MgZnTeS in R3m, temperature: 300, mass of: S, mass: 79.0 by Boltzmann equation in r²SCAN+rVV10, with S's mass set to 79 -> wave-like tunneling fraction of the lattice thermal conductivity at 300 K from the Boltzmann transport equation in r2SCAN with the mass of one element altered 0.40 %, r2SCAN BTE 4ph share of heat-carrying phonon scattering at T = 300 K with mass substitution on one element 15.3 %, Λ_50 at 300 K (phonon BTE, r2SCAN, mass of one element changed) 98.1 nm, κ_L along a at 300 K (BTE, r2SCAN, one element's mass modified) 17.49 W/(m·K), r2SCAN lattice thermal conductivity κ_lat in the b direction at 300 K from the Boltzmann transport equation with one element's mass altered 17.49 W/(m·K), lattice thermal conductivity along the c axis at 300 K (BTE, r2SCAN, one element's mass modified) 12.68 W/(m·K)
YIn3N4 in Cm, No. 8, temperature: 300, mass of: N, mass: 23.1 by Boltzmann equation in r²SCAN, with N's mass set to 23.1 -> wave-like tunneling fraction of the lattice thermal conductivity at 300 K from the Boltzmann transport equation in r2SCAN with the mass of one element altered 0.00 %, r2SCAN BTE 4ph share of heat-carrying phonon scattering at T = 300 K with mass substitution on one element 7.0 %, Λ_50 at 300 K (phonon BTE, r2SCAN, mass of one element changed) 108.2 nm, κ_L along a at 300 K (BTE, r2SCAN, one element's mass modified) 40.98 W/(m·K), r2SCAN lattice thermal conductivity κ_lat in the b direction at 300 K from the Boltzmann transport equation with one element's mass altered 48.32 W/(m·K), lattice thermal conductivity along the c axis at 300 K (BTE, r2SCAN, one element's mass modified) 36.38 W/(m·K)
KCa2LaF8 in P4/mmm, No. 123, temperature: 300, mass of: La, mass: 40.1 by Boltzmann equation in r²SCAN, with La's mass set to 40.1 -> wave-like tunneling fraction of the lattice thermal conductivity at 300 K from the Boltzmann transport equation in r2SCAN with the mass of one element altered 16.44 %, r2SCAN BTE 4ph share of heat-carrying phonon scattering at T = 300 K with mass substitution on one element 11.0 %, Λ_50 at 300 K (phonon BTE, r2SCAN, mass of one element changed) 10.0 nm, κ_L along a at 300 K (BTE, r2SCAN, one element's mass modified) 3.64 W/(m·K), r2SCAN lattice thermal conductivity κ_lat in the b direction at 300 K from the Boltzmann transport equation with one element's mass altered 3.64 W/(m·K), lattice thermal conductivity along the c axis at 300 K (BTE, r2SCAN, one element's mass modified) 4.07 W/(m·K)
Hg3BeS4 in I-42m, temperature: 300, grain: 20, mass of: Hg, mass: 65.4 by Boltzmann equation in r²SCAN, with Hg's mass set to 65.4 -> wave-like tunneling fraction of the lattice thermal conductivity at 300 K from the Boltzmann transport equation in r2SCAN with the mass of one element altered 25.22 %, r2SCAN BTE 4ph share of heat-carrying phonon scattering at T = 300 K with mass substitution on one element 42.0 %, Λ_50 at 300 K (phonon BTE, r2SCAN, mass of one element changed) 12.5 nm, κ_L along a at 300 K (BTE, r2SCAN, one element's mass modified) 1.03 W/(m·K), r2SCAN lattice thermal conductivity κ_lat in the b direction at 300 K from the Boltzmann transport equation with one element's mass altered 1.03 W/(m·K), lattice thermal conductivity along the c axis at 300 K (BTE, r2SCAN, one element's mass modified) 0.87 W/(m·K)
Ba3In2P4 in C2/c, No. 15, temperature: 300, mass of: Ba, mass: 40.1 by Boltzmann equation in r²SCAN+rVV10, with Ba's mass set to 40.1 -> wave-like tunneling fraction of the lattice thermal conductivity at 300 K from the Boltzmann transport equation in r2SCAN with the mass of one element altered 10.11 %, r2SCAN BTE 4ph share of heat-carrying phonon scattering at T = 300 K with mass substitution on one element 7.2 %, Λ_50 at 300 K (phonon BTE, r2SCAN, mass of one element changed) 42.1 nm, κ_L along a at 300 K (BTE, r2SCAN, one element's mass modified) 2.02 W/(m·K), r2SCAN lattice thermal conductivity κ_lat in the b direction at 300 K from the Boltzmann transport equation with one element's mass altered 2.09 W/(m·K), lattice thermal conductivity along the c axis at 300 K (BTE, r2SCAN, one element's mass modified) 1.87 W/(m·K)
NaGe2N3 in Cmc21, temperature: 300, mass of: Na, mass: 92.0 by Boltzmann equation in r²SCAN, with Na's mass set to 92 -> wave-like tunneling fraction of the lattice thermal conductivity at 300 K from the Boltzmann transport equation in r2SCAN with the mass of one element altered 1.31 %, r2SCAN BTE 4ph share of heat-carrying phonon scattering at T = 300 K with mass substitution on one element 7.6 %, Λ_50 at 300 K (phonon BTE, r2SCAN, mass of one element changed) 308.7 nm, κ_L along a at 300 K (BTE, r2SCAN, one element's mass modified) 15.39 W/(m·K), r2SCAN lattice thermal conductivity κ_lat in the b direction at 300 K from the Boltzmann transport equation with one element's mass altered 17.02 W/(m·K), lattice thermal conductivity along the c axis at 300 K (BTE, r2SCAN, one element's mass modified) 18.37 W/(m·K)
Nd2GeO5 in P2_1/c, No. 14, temperature: 300, mass of: Ge, mass: 28.1 by Boltzmann equation in r²SCAN, with Ge's mass set to 28.1 -> wave-like tunneling fraction of the lattice thermal conductivity at 300 K from the Boltzmann transport equation in r2SCAN with the mass of one element altered 32.63 %, r2SCAN BTE 4ph share of heat-carrying phonon scattering at T = 300 K with mass substitution on one element 19.9 %, Λ_50 at 300 K (phonon BTE, r2SCAN, mass of one element changed) 6.0 nm, κ_L along a at 300 K (BTE, r2SCAN, one element's mass modified) 1.40 W/(m·K), r2SCAN lattice thermal conductivity κ_lat in the b direction at 300 K from the Boltzmann transport equation with one element's mass altered 1.66 W/(m·K), lattice thermal conductivity along the c axis at 300 K (BTE, r2SCAN, one element's mass modified) 1.58 W/(m·K)
Al2CS in P-3m1, No. 164, temperature: 300, mass of: C, mass: 72.6 by Boltzmann equation in r²SCAN+rVV10, with C's mass set to 72.6 -> wave-like tunneling fraction of the lattice thermal conductivity at 300 K from the Boltzmann transport equation in r2SCAN with the mass of one element altered 0.18 %, r2SCAN BTE 4ph share of heat-carrying phonon scattering at T = 300 K with mass substitution on one element 2.5 %, Λ_50 at 300 K (phonon BTE, r2SCAN, mass of one element changed) 237.9 nm, κ_L along a at 300 K (BTE, r2SCAN, one element's mass modified) 69.40 W/(m·K), r2SCAN lattice thermal conductivity κ_lat in the b direction at 300 K from the Boltzmann transport equation with one element's mass altered 69.40 W/(m·K), lattice thermal conductivity along the c axis at 300 K (BTE, r2SCAN, one element's mass modified) 3.23 W/(m·K)
tantalum pentoxide in Pmmn, No. 59, temperature: 300, mass of: Ta, mass: 92.9 by Boltzmann equation in r²SCAN, with Ta's mass set to 92.9 -> wave-like tunneling fraction of the lattice thermal conductivity at 300 K from the Boltzmann transport equation in r2SCAN with the mass of one element altered 5.97 %, r2SCAN BTE 4ph share of heat-carrying phonon scattering at T = 300 K with mass substitution on one element 10.8 %, Λ_50 at 300 K (phonon BTE, r2SCAN, mass of one element changed) 17.2 nm, κ_L along a at 300 K (BTE, r2SCAN, one element's mass modified) 11.22 W/(m·K), r2SCAN lattice thermal conductivity κ_lat in the b direction at 300 K from the Boltzmann transport equation with one element's mass altered 5.88 W/(m·K), lattice thermal conductivity along the c axis at 300 K (BTE, r2SCAN, one element's mass modified) 16.76 W/(m·K)
titanium trisulfide in P2_1/m, No. 11, temperature: 300, mass of: Ti, mass: 91.2 by Boltzmann equation in r²SCAN+D4, with Ti's mass set to 91.2 -> wave-like tunneling fraction of the lattice thermal conductivity at 300 K from the Boltzmann transport equation in r2SCAN with the mass of one element altered 2.15 %, r2SCAN BTE 4ph share of heat-carrying phonon scattering at T = 300 K with mass substitution on one element 10.4 %, Λ_50 at 300 K (phonon BTE, r2SCAN, mass of one element changed) 38.9 nm, κ_L along a at 300 K (BTE, r2SCAN, one element's mass modified) 6.85 W/(m·K), r2SCAN lattice thermal conductivity κ_lat in the b direction at 300 K from the Boltzmann transport equation with one element's mass altered 16.11 W/(m·K), lattice thermal conductivity along the c axis at 300 K (BTE, r2SCAN, one element's mass modified) 1.35 W/(m·K)
FeB2 in Pnma, temperature: 300, mass of: B, mass: 26.5 by Boltzmann equation in r²SCAN, with B's mass set to 26.5 -> wave-like tunneling fraction of the lattice thermal conductivity at 300 K from the Boltzmann transport equation in r2SCAN with the mass of one element altered 0.94 %, r2SCAN BTE 4ph share of heat-carrying phonon scattering at T = 300 K with mass substitution on one element 5.2 %, Λ_50 at 300 K (phonon BTE, r2SCAN, mass of one element changed) 48.1 nm, κ_L along a at 300 K (BTE, r2SCAN, one element's mass modified) 31.43 W/(m·K), r2SCAN lattice thermal conductivity κ_lat in the b direction at 300 K from the Boltzmann transport equation with one element's mass altered 38.60 W/(m·K), lattice thermal conductivity along the c axis at 300 K (BTE, r2SCAN, one element's mass modified) 33.30 W/(m·K)
Al2BiAs in I-42d, No. 122, temperature: 300, mass of: As, mass: 121.8 by Boltzmann equation in r²SCAN+rVV10, with As's mass set to 121.8 -> wave-like tunneling fraction of the lattice thermal conductivity at 300 K from the Boltzmann transport equation in r2SCAN with the mass of one element altered 0.60 %, r2SCAN BTE 4ph share of heat-carrying phonon scattering at T = 300 K with mass substitution on one element 11.9 %, Λ_50 at 300 K (phonon BTE, r2SCAN, mass of one element changed) 263.7 nm, κ_L along a at 300 K (BTE, r2SCAN, one element's mass modified) 21.56 W/(m·K), r2SCAN lattice thermal conductivity κ_lat in the b direction at 300 K from the Boltzmann transport equation with one element's mass altered 21.56 W/(m·K), lattice thermal conductivity along the c axis at 300 K (BTE, r2SCAN, one element's mass modified) 18.66 W/(m·K)